DFT results

Crystal, Space group, Case, Method, Remark, Result
Ge2Sn4SiC, Amm2, "ε_[100] = -0.8%, uniaxial", HSE06 hybrid DFT, -, DOS within ~0.2 eV of EF 0.084 states/eV per atom; elastic strain energy 0.338 meV atom⁻¹; uniaxial stress σ (positive in tension) -0.667 GPa
MgTaF6, Fm-3m, -, vdW-DF-cx, -, DOS within ~0.2 eV of EF 1.666 states/eV per atom
YLa2Ga3, P4/mmm, -, DFT (PBEsol), -, DOS within ~0.2 eV of EF 0.511 states/eV per atom; shear modulus (VRH average) 32.85 GPa; Hill-averaged Young's modulus 83.91 GPa; C11 86.38 GPa; C12 50.91 GPa; C13 50.14 GPa
Cu3In, I4/mmm, fixed Cu3Al cell, HSE12, -, DOS within ~0.2 eV of EF 0.204 states/eV per atom; average Fermi velocity 15.87 10⁵ m/s
Sr2CoRuFe2Si4, C222, -, DFT-LDA, -, DOS within ~0.2 eV of EF 0.620 states/eV per atom
LaYAuPd, F-43m, fixed LaYIrPd cell, SCAN, -, DOS within ~0.2 eV of EF 0.658 states/eV per atom; average Fermi velocity 5.289 10⁵ m/s
Ni2B, I4/mcm, at 1.5 GPa, r2SCAN meta-GGA, -, DOS within ~0.2 eV of EF 0.576 states/eV per atom
A15 trivanadium silicide, Pm-3n, "ε_[110] = -1%, uniaxial", HSE06 hybrid DFT, -, DOS within ~0.2 eV of EF 0.913 states/eV per atom; elastic strain energy -1.909 meV atom⁻¹; uniaxial stress σ (positive in tension) 0.102 GPa
CaRh3SiGe, P-6m2, -, N12, -, DOS within ~0.2 eV of EF 0.369 states/eV per atom
TaSnSSe3, P3m1, sheared by +1.5% between the [11-20] and [1-100] axes, rev-vdW-DF2, -, DOS within ~0.2 eV of EF 0.380 states/eV per atom; elastic strain energy 0.771 meV atom⁻¹; shear stress 0.683 GPa
V2CSn MAX phase, P63/mmc, -, HISS, -, DOS within ~0.2 eV of EF 0.341 states/eV per atom; shear modulus (VRH average) 78.28 GPa; Hill-averaged Young's modulus 193.7 GPa; C11 205.5 GPa; C12 95.69 GPa; C13 55.49 GPa
TaTiCN, P-6m2, -, MS1, -, DOS within ~0.2 eV of EF 0.521 states/eV per atom; spin polarization around the Fermi energy 25.12 %; largest single-site spin moment (m_max) 0.668 Bohr magnetons
Mo2CuAl, P4/mmm, -, DFT-LDA, -, DOS within ~0.2 eV of EF 0.484 states/eV per atom; average Fermi velocity 5.591 10⁵ m/s
Ta3W5, Im-3m, -, SCAN, -, DOS within ~0.2 eV of EF 0.441 states/eV per atom
YRu2GeSi, I4mm, ε_biax = +1% in the (001) plane, DFT (PBEsol), "doubtful: the average over energy may be far from the value at the Fermi level itself, and can even change the other way", DOS within ~0.2 eV of EF 0.504 states/eV per atom
In2Ga2NSb3, P3m1, fixed In2Al2NSb3 cell, HSEsol, -, DOS within ~0.2 eV of EF 0.111 states/eV per atom
CuHf2As3, P-4m2, -, WC, -, DOS within ~0.2 eV of EF 0.381 states/eV per atom
Pt7Ni, Fm-3m, -, AM05, -, DOS within ~0.2 eV of EF 1.667 states/eV per atom; spin polarization around the Fermi energy -25.57 %; largest single-site spin moment (m_max) 0.877 Bohr magnetons
MgLaNi2Bi2, P-3m1, -, DFT (PBEsol), -, DOS within ~0.2 eV of EF 0.570 states/eV per atom; shear modulus (VRH average) 30.36 GPa; Hill-averaged Young's modulus 81.22 GPa; C11 143.0 GPa; C12 72.47 GPa; C13 58.03 GPa
Ti2Nb3N5, P-6m2, -, WC, -, DOS within ~0.2 eV of EF 0.506 states/eV per atom; largest single-site spin moment (m_max) 0.005 Bohr magnetons
Zn2SbTe, Amm2, -, DFT (PBEsol), -, "DOS within ~0.2 eV of EF 0.328 states/eV per atom; average Fermi velocity 8.145 10⁵ m/s; shear modulus (VRH average) 29.33 GPa; Hill-averaged Young's modulus 73.33 GPa; unscreened plasma energy averaged over polarisation directions 5.441 eV; product of resistivity and electron mean free path, averaged over directions 15.39 10⁻¹⁶ Ω m²"
TiRu2, P-6m2, fixed MoRu2 cell, r2SCAN meta-GGA, -, "DOS within ~0.2 eV of EF 1.065 states/eV per atom; unscreened plasma energy averaged over polarisation directions 4.890 eV; in-plane Drude plasma frequency 5.540 eV; c-axis Drude plasma frequency 3.219 eV; product of resistivity and electron mean free path, averaged over directions 8.166 10⁻¹⁶ Ω m²; basal-plane ρλ 7.137 10⁻¹⁶ Ω m²"
ZrTi2Al2, P4/mbm, -, DFT-LDA, -, DOS within ~0.2 eV of EF 1.057 states/eV per atom
YScGa, P4/nmm, -, r2SCAN meta-GGA, -, "DOS within ~0.2 eV of EF 1.168 states/eV per atom; unscreened plasma energy averaged over polarisation directions 2.298 eV; in-plane Drude plasma frequency 2.561 eV; c-axis Drude plasma frequency 1.651 eV; product of resistivity and electron mean free path, averaged over directions 22.70 10⁻¹⁶ Ω m²; basal-plane ρλ 18.36 10⁻¹⁶ Ω m²"